NaAu2As (Cmcm) | M06-HF (remark: doubtful: the step to a band edge, which was taken from another method's bands, may not hold here) | calculated minimum direct band gap: 5.448 eV
trigonal As4Se7Sn (P-3m1, no. 164), +2.4% strain applied along the [11-20] axis | HSE06 | calculated minimum direct band gap: 0.526 eV
monoclinic C10H8I2N2Pt (C2/c, no. 15), 2 GPa | HSE06+D3 | calculated minimum direct band gap: 2.463 eV
Sn2Ge2SeTe3 (Pm), +1.6% uniaxial strain along [010], other dimensions held | HSE06 | calculated minimum direct band gap: 0.899 eV